{"compound": "LiTcO2F4", "space_group": "P-421m", "method": "r2SCAN+rVV10", "density [g/cm3]": 3.80, "decomposition energy (negative if stable) [meV per atom]": -30, "cohesive energy E_c [eV/atom]": 4.46}
{"compound": "LaThNi4", "space_group": "P4/nmm", "method": "DFT (r2SCAN)", "E_f [eV/atom]": -0.31}
{"compound": "Lu2HfO4I2(001) surface", "space_group": "I4/mmm", "method": "r2SCAN+D4", "ionization energy [eV]": 6.07}
{"compound": "Ge3Si2Te5", "space_group": "Cm", "method": "r2SCAN+D4", "calculated monolayer E_g,dir − E_g [eV]": 0.09, "monolayer ionization potential [eV]": 5.58, "ΔE_vac across an isolated layer [eV]": 0.18, "calculated E_g(monolayer) − E_g(bulk) [eV]": 1.72, "net sheet magnetisation of a free-standing layer [μB per nm²]": 0}